Calculated properties

Task: estimate the DFT (r2SCAN) result for the point defect Ga_{C} in 4H-silicon carbide (on the 2b site with 4 Si neighbours at a mean 1.88 Å) (remark: may be far off, from a poor partition).
Answer: gallium Bader net charge at a total defect charge of +3 -0.30 e, gallium Bader net charge at a total defect charge of 0 -0.71 e and gallium Bader net charge at a total defect charge of -1 -0.75 e

Task: estimate the RPBE result for the Σ75 52.2° asymmetric (3 -4 0)/(2 -11 10) GB in fcc Rh with segregated H (lowest arrangement found, 3.69 solute atoms per nm²) (remark: not checked against measurements).
Answer: segregation energy from its most stable site in bulk Rh, mean per solute atom (negative if bound) -0.31 eV

Q: What does LAK + defect scattering theory give for the point defect v_{Al} in trigonal Pt2Al3 in P-3m1, No. 164 (the 2d Al site) (remark: not checked against measurements)?
A: The isotropic average of the dilute-limit defect resistivity per at.% is 14.7 μΩ cm per at.%.

Q: What does optB88-vdW//r²SCAN+rVV10 give for the reaction O-H* + hexyne → O-(hexyne·H)* (hexyne = 3-hexyne) on amorphous SiO2 with 4.1 OH per 100 Å² of surface (1.45 nm² cell) (remark: r2SCAN+rVV10 missed its lab check on barriers; one patch of a glass that a learned potential made; the slab has a lower form)?
A: The energy barrier with respect to the adsorbed state is 1.52 eV and the apparent activation energy relative to the separated reactants is 0.51 eV.

Q: What does HSE06-D3(BJ)//r²SCAN+rVV10 give for the etch step (*Si)2SiBr2 + Br(g) → (*Si)SiBr3 + *Si• (Br• breaking the Si-Si back bond; once the site has reacted with 1 HBr) on Si(111) with one H on each top Si atom (1.15 nm² cell) (remark: this method missed its lab check on barriers; its electronic state is in doubt; semilocal DFT tends to lower or remove radicals' barriers; the path was followed in a higher electronic state; the saddle covers only a later part of the step; without the halogen atom's spin-orbit coupling)?
A: The E_TS relative to the separated reactants is -0.63 eV.

Q: What does PBEsol ΔSCF on r²SCAN geometries give for S on Ge's site in diamond-cubic Ge in Fd-3m (at the measured lattice, charge 0, atom: Ge with 1 S at 2.38 Å and 3 Ge at 2.45 to 2.47 Å, 2.4 Å from the defect) (remark: such values missed their lab check; one k-point can split like atoms by about 0.3 eV; less sure, as charge may have moved towards the hole; r2SCAN's shift here is over 25% off that measured for like bonds)?
A: The Ge 2p core-electron binding energy shift (ΔCEBE) relative to the pristine lattice is 0.41 eV.

Q: What does RPBE//PBE0-D3(BJ) give for the gas-phase reaction CH3NHCH2CH2N(CH3)CH3 → CH3N(CH3)CHCH2 + CH3NH2 (remark: the same calculation in ωB97M-V missed its lab check on main-group barriers)?
A: The ΔH‡(298 K), single step is 246.1 kJ/mol.

Task: estimate the r²SCAN+rVV10 result for an isolated slab with 8 metal-atom layers built from bulk ferroelectric Pca21 HfO2 in the (101) orientation (polar axis c, at +1.5% biaxial strain, bare) (remark: not checked against measurements).
Answer: longitudinal in-plane stress along the cell's 5.09 Å side in an equally strained bulk crystal (tension taken as positive) 6.54 GPa, tension-positive in-plane stress of the strain-matched bulk at right angles to the 5.09 Å cell edge 5.15 GPa and absolute value of the bulk shear stress τ_xy at the film's strain (x along the 5.09 Å lattice vector, z along the film normal) 0.05 GPa

Q: What does ωB97M-V/C-PCM//B3LYP-D4 give for the solution-phase Si-Si bond oxidation of Si(SiH3)2(OH)-SiH3 (Si cluster model, oxidizer: HOCl, solvent: water) (3 further explicit waters, etchant at 1 mol/L, one-step oxidation) (remark: this method missed its lab check)?
A: The overall free-energy barrier ΔG‡ (25 °C, largest climb from the reactants or any earlier minimum) is 82.8 kJ/mol and the log10 of the pseudo-first-order Eyring rate constant per bond in s⁻¹ at 25 °C and 1 mol/L etchant is -1.7.

Q: What does scalar-relativistic ωB97M-V give for a free pair of neutral krypton and cesium atoms (lowest electronic state found, head-on collision, by centre-of-mass energy) (remark: not checked against measurements)?
A: The internuclear separation at closest approach for E = 1000 eV is 0.698 Å and the internuclear separation at closest approach for E = 3000 eV is 0.4891 Å.

Task: estimate the r²SCAN-D4/SMD//B3LYP-D4 result for the solution-phase Si-Si bond oxidation of SiH(SiH3)2-SiH3 (Si cluster model, oxidizer: HOCl, solvent: water) (3 further explicit waters, etchant at 1 mol/L, one-step oxidation) (remark: this method missed its lab check).
Answer: overall free-energy barrier ΔG‡ (25 °C, largest climb from the reactants or any earlier minimum) 67.0 kJ/mol and log10 of the pseudo-first-order Eyring rate constant per bond in s⁻¹ at 25 °C and 1 mol/L etchant 1.1

Q: What does DFT (LDA) give for Pca2₁ HfO2 with Y on 3.12% and Ta on 3.12% of the cation sites (stress-free, one quasi-random Hf30YTaO64 cell, lowest unconstrained path found for polarization reversal in 32 formula units) (remark: not checked against measurements)?
A: The barrier height for polarization switching is 57.5 meV per formula unit.